compound; symmetry; measured; method; magnetization M [μB/atom]
SrMg2FeH8; P-3m1, #164; -; GGA-PBE; 0.00
Cs2AgMnS4; I-4, #82; -; GGA-PBE; 0.25
Bi2MnO4; P2_1, #4; -; r2SCAN+rVV10; 0.00
Mg4GeSi; P4/mmm; -; r²SCAN; 0.00
UPtGa; P-62m, #189; saturation moment per atom 0.4 μB (Fe2P type, polycrystal, 4.2 K, spontaneous moment); r²SCAN; 0.00
CuNbN2; R-3m, #166; -; r2SCAN+rVV10; 0.00
CsRbTe2; P-6m2; -; r²SCAN; 0.00
GdRe2Si2; I4/mmm, #139; -; r²SCAN; 1.44
LaMnSi; P4/nmm, #129; saturation moment per atom 0.08 μB (PbFCl type); GGA-PBE; 0.62
Ta3OsIrB2; Amm2, #38; -; GGA-PBE; 0.00
ZnMoN2; P6_3/mmc, #194; -; r²SCAN; 0.00
K3Cr4O12; R3, #146; -; r2SCAN+U; 0.00
Ca4FeO5; C2, #5; -; r2SCAN+U; 0.00
Mg2TaN3; Cc; -; r²SCAN; 0.00
Ba2Pt4CuSn; I-42m, #121; -; r²SCAN; 0.00
LiLaO2; Cmcm, #63; -; r²SCAN; 0.00
Cs2RbAsF6; Fm-3m, #225; -; HSE06; 0.00
TlFeBr3; Imma, #74; -; r2SCAN+U+rVV10; 0.00
Li2MgSnS4; P2_1/c, #14; -; r²SCAN; 0.00
LaGa(BO3)2; R-3c, #167; -; r²SCAN; 0.00
Hf2Co11; P-1; -; r²SCAN; 1.37
RbHgF3; P4/mmm; -; HSE06; 0.00
Tl2PtS2; P31m; -; r2SCAN+rVV10; 0.00
Cs2MgSiO4; Cmc21; -; GGA-PBE; 0.00